* amorphous phase of InGaZnO4 (3 K/ps quench), O atom (bonded to 2 In, 1 Ga and 1 Zn; 2.56 Å from the defect) at interstitial H (charge -1; as H on metal; nearest metals Ga at 1.7 Å, Zn at 1.8 Å, Ga at 2.5 Å, In at 2.9 Å and In at 3.2 Å): r2SCAN (remark: not checked against measurements; a learned potential made the glass; usually not the lowest form at this charge; without the cell's charged background, about 0.2 eV higher per unit of positive charge; with the core hole its sign may differ) O 1s XPS binding energy shift (initial-state approximation) referenced to the mean of all O sites in the defect-free film -0.17 eV, initial-state O 1s core-level shift (CLS) from the same atom's binding energy in the pristine structure -0.08 eV